First-principles data

With anisotropic Eliashberg theory in PBEsol, with spin-orbit coupling, we obtain for Bi2AsTe in R-3m an anisotropic Eliashberg Tc with SOC of 4.1 K.

With anisotropic Eliashberg theory in PBEsol, with spin-orbit coupling, we obtain for SnRhLa in P-62m, No. 189 an anisotropic Eliashberg Tc with SOC of 3.9 K.